Ru atom dissolved interstitially in amorphous Y2Si2O7, Fermi level at the middle of the band gap by r²SCAN+rVV10 on r²SCAN geometries (remark: not checked against measurements; a learned potential made the glass) → most stable charge state 2 e
Na atom dissolved interstitially in amorphous Zr2Al2O7, Fermi level at the middle of the band gap by PBEsol on r²SCAN geometries (remark: not checked against measurements; a learned potential made the glass) → most stable charge state 1 e